{"compound": "rock-salt titanium(III) nitride(100) surface", "space_group": "Fm-3m, #225", "system": "slab: large", "method": "r2SCAN", "E_ads(H) from r2SCAN [eV]": 0.25, "E_ads(N) from r2SCAN [eV]": 1.16, "hydrogen adsorption energy minus nitrogen adsorption energy with the r2SCAN meta-GGA functional [eV]": -0.902}
{"compound": "Sn2Sb2Se5", "space_group": "P-3m1, #164", "system": "neutral Se vacancy defect (VSe)", "method": "r2SCAN+rVV10", "total magnetic moment difference (cell with one vacancy minus perfect cell) [Bohr magnetons]": 0.00}